Simulation summary

a pyrite-type palladium diselenide(001) slab (film thickness 12.5 Å) was studied in DFT-PBE, where its surface energy σ equals 0.21 J m⁻².
a palladium(111) slab (film thickness 6.7 Å) was studied in optB86b-vdW (remark: doubtful: it includes the strain energy of another functional's geometry), where its surface energy σ equals 1.78 J m⁻². Experimentally, Pd (fcc, Fm-3m) has a mean surface energy of 2.1 J/m².
Within DFT (r2SCAN), an AlInO3(10-10) slab [P63/mmc] (film thickness 11.3 Å) is found to have a surface energy σ of 1.17 J m⁻².
an In3P2Sb(11-20) slab [P3m1] (film thickness 8.6 Å) was studied in DFT-PBEsol, where its surface energy σ equals 0.49 J m⁻².
Within DFT-PBE, a TaWN2(11-20) slab [P3m1] (film thickness 4.5 Å) (remark: doubtful: it includes the strain energy of another functional's geometry) is found to have a surface energy σ of 1.42 J m⁻².
Within MEAM (force field), the (001) surface of rock-salt TiC [Fm-3m] (8.6 Å film) is found to have a surface energy σ of 2.97 J m⁻². In experiments on TiC (Fm-3m), the mean surface energy is 1.19 J/m² (face).
a titanium monosilicide(100) slab [Cmmm] (film thickness 14.5 Å) was studied in DFT-PBEsol, where its surface energy σ equals 1.74 J m⁻².
Within DFT (r2SCAN), an alpha-quartz germanium dioxide(0001) slab (film thickness 7.5 Å) (remark: doubtful: it includes the strain energy of another functional's geometry) is found to have a surface energy σ of 1.12 J m⁻².
The (10-10) surface of delta′-NbN [P63/mmc] (10.3 Å film) was studied in MACE-MPA-0 (machine-learned potential), where its surface energy σ equals 1.73 J m⁻².
Within MACE-MPA-0 (machine-learned potential), a WMo5(100) slab [P2/m] (film thickness 10.9 Å) is found to have a surface energy σ of 3.25 J m⁻².
Within DFT (r2SCAN), a Co3Ni2(001) slab [C2/m] (film thickness 3.9 Å) (remark: doubtful: it includes the strain energy of another functional's geometry) is found to have a surface energy σ of 2.75 J m⁻².
a FeNi(11-20) slab [P-6m2] (film thickness 5.0 Å) was studied in DFT-PBE, where its surface energy σ equals 2.18 J m⁻².